At the r²SCAN level, Mo₉Ge (P4̄m2) shows a mass density of 10.00 g cm⁻³, an energy above the convex hull of competing phases of 79 meV per atom, a cohesive energy E_c of 5.44 eV/atom and a total DOS at the Fermi energy of 0.56 per eV per atom.

At the HSE06 level, WBaRa₂O₆ (Fm3̄m) shows a theoretical E_g^dir of 4.10 eV.

According to r²SCAN, InZnPr₂ (Fm3̄m) (remark: 4f moments left out) has a net spin moment of 0.0 μB/atom.

At the r²SCAN level, AuGeNbO₅ (P3) shows a formation energy from the elements of -1.9 eV/atom.

According to r²SCANh, sodium monouranate (Na₂UO₄) (Fd3̄m) has a theoretical E_g^dir of 2.39 eV, a theoretical band gap including spin-orbit coupling of 2.14 eV, a mass density of 5.50 g cm⁻³ and an energy above the convex hull of competing phases of 401 meV per atom. In the lab, Na2UO4 (phase not stated) shows a density of 5.51 g/cm³.

At the r²SCAN+rVV10 level, WLaO₅ (P1) shows a theoretical VBM–CBM gap of 3.1 eV.

At the r²SCAN+U level, Y3TiO6 (Cmc21) shows a formation energy from the elements of -3.7 eV/atom.

At the r²SCAN+rVV10 level, Ga₄As₂O₉ (P321) shows a net spin moment of 0.0 μB/atom.